Simulation summary

Crystal, Space group, System, Theory, Remark, Result
La2YRhO6, P2_1/c, "substitutional magnesium impurity at the yttrium site, in the growth that favours it most", r²SCAN with HSE06 band edges, further charges may be stable, formation energy with Fermi level in mid gap -0.89 eV
CoRu, Pmma, dilute limit of Y doping, r2SCAN, it replaces Ru; with a chemical potential of 0.0 eV for the replaced atom, heat of solution from its element 0.73 eV
AuTe2Cl(010) surface, Cmcm, terminated by Cl over 2 Te, r²SCAN+rVV10, -, outer atoms move out from slab middle (Cl) -0.16 Å
B2 YZn(100) surface, Pm-3m, terminated by Y over Zn, r2SCAN, -, work function 3.10 eV
CaV0.75Zr0.25O3, Pnma, random alloy, r²SCAN+U, -, volume 11.3 Å³/atom
Ti8C5, R-3m, "neutral C vacancy, site 3b at 0 0 0.5, C-rich", r2SCAN, -, formation energy 1.95 eV
Cu2HfTe2Se, C2/m, "Mg on Cu's site, site 4i at 0.05 0 0.16, in the growth that favours it most", r²SCAN with HSE06 band edges, -, formation energy with Fermi level at valence band top (charge +1) 0.83 eV; formation energy with Fermi level at valence band top (charge 0) 1.65 eV
tungsten dinitride, Fd-3m, "substitutional vanadium impurity at the tungsten site, in equilibrium with the phases into which the crystal would decompose", r²SCAN with HSE06 band edges, -, formation energy with Fermi level at valence band top (charge +1) 2.11 eV; formation energy with Fermi level at valence band top (charge 0) 2.05 eV; formation energy with Fermi level at valence band top (charge -1) 2.62 eV